compound & symmetry & functional & formation energy [eV per atom] \\
\hline
Mn₃FeGe₂ & Ibam, No. 72 & r²SCAN & -0.16 \\